Crystal & System & Functional & Remark & Result \\
\hline
non-crystalline Hf16.67Si16.67O66.67 & Ag_Hf defect, site-averaged & HSE06 & this method missed its lab check; a learned potential made the glass & vertical level position in the gap measured from EV, charge change 0 to -1 3.13 eV; E_CBM − ε_vert(0→-1) 2.82 eV; vertical level position in the gap measured from EV, charge change -1 to -2 3.74 eV; E_CBM − ε_vert(-1→-2) 2.21 eV; vertical level position in the gap measured from EV, charge change -2 to -1 0.61 eV; E_CBM − ε_vert(-2→-1) 5.35 eV \\
non-crystalline Hf18.18Si18.18O45.45N18.18 & B_Si defect, site-averaged & HSE06 & this method missed its lab check in oxides; a learned potential made the glass; only 2 of 6 sites gave a value & vertical level position in the gap measured from EV, charge change -1 to 0 0.01 eV; E_CBM − ε_vert(-1→0) 4.24 eV \\
amorphous Si3N4 & P on N's site, mean over sites & HSE06 & this method missed its lab check in oxides; a learned potential made the glass; only 3 of 6 sites gave a value & vertical level position in the gap measured from EV, charge change 0 to +1 0.35 eV; E_CBM − ε_vert(0→+1) 3.80 eV; vertical level position in the gap measured from EV, charge change -1 to 0 1.37 eV; E_CBM − ε_vert(-1→0) 2.99 eV \\
amorphous Si4O5N2 & interstitial Ag, mean over sites & HSE06 & this method missed its lab check in oxides; a learned potential made the glass; HSE06 spreads holes too much in silica; only 1 of 6 sites gave a value & vertical level position in the gap measured from EV, charge change +2 to +1 0.28 eV; E_CBM − ε_vert(+2→+1) 4.78 eV; vertical level position in the gap measured from EV, charge change +1 to +2 -1.81 eV; E_CBM − ε_vert(+1→+2) 6.87 eV \\